Q: What does r2SCAN on r2SCAN+rVV10 geometries give for a surface Ga atom (bonded to 5 O, and to N of the adsorbate; 1.7 Å below the adsorbate-free surface's top heavy atom) beside the adsorbed product of the step O-H* + Ti(NMe2)4 → O-Ti(NMe2)3* + HNMe2 on hydroxylated β-Ga2O3(010), with 5.8 terminal OH and 5.8 bridging OH per nm² (coverage 0.73 per nm²) (remark: the product may have lower forms)?
A: The Q_Bader of Ga (ground state) is 1.93 e and the Q_Bader of Ga (final state, incl. core-hole charge) is 2.29 e.